Calculated properties

Br-covered Nb(110) at a coverage of 6.5 Br atoms/nm², starting from the clean surface, removal of one surface atom as NbBr3(g), 0.92 nm² cell by r2SCAN+rVV10 (remark: not checked against measurements; an upper bound) -> energy required for removal at the least strongly held site found, any ligands being taken from the surface 8.68 eV
F-covered Ir(100) at a coverage of 10.2 F atoms/nm², starting from the clean surface, removal of one surface atom as IrF4(g), 1.18 nm² cell by rev-vdW-DF2//r2SCAN+rVV10 (remark: not checked against measurements; an upper bound) -> energy required for removal at the least strongly held site found, any ligands being taken from the surface 4.19 eV
monolayer MoS2 + 8.6 Cl/nm² adsorbed, removal of one surface atom as MoCl5(g), 1.40 nm² cell by HSE06//r2SCAN+rVV10 (remark: not checked against measurements; a rebuilt layer, which a real surface needn't reach; an upper bound; its electronic state is in doubt) -> energy required for removal at the least strongly held site found, any ligands being taken from the surface 0.49 eV
(10-10) surface of GaN, capped with one OH per top-layer Ga and one H per top-layer N, after uptake of 8.1 HF per nm², removal of one surface atom as NH3(g), 0.99 nm² cell by HSE06//r2SCAN+rVV10 (remark: not checked against measurements; a rebuilt layer, which a real surface needn't reach; an upper bound) -> energy required for removal at the least strongly held site found, any ligands being taken from the surface 1.26 eV